Formula; Space group; System; Method; EA [eV]
Ga5N2P3 (100) surface; Imm2; film 7.1 angstroms in thickness; hybrid DFT (HSE06); 3.63
Gd2SCl4; C2/c; (001) surface, 3.4 Å film; DFT-PBEsol; 4.54